KNaIn2Te4 [I422]; PBEsol+D3(BJ) (remark: doubtful: it includes the strain energy of another functional's geometry); energy of mixing from KInTe2 and NaInTe2 in the I4/mcm structure: 6.203 meV/atom
In4 K3 Na1 Te8 [P422]; PBEsol+D3(BJ) (remark: doubtful: it includes the strain energy of another functional's geometry); energy of mixing from KInTe2 and NaInTe2 in the I4/mcm structure: 2.621 meV/atom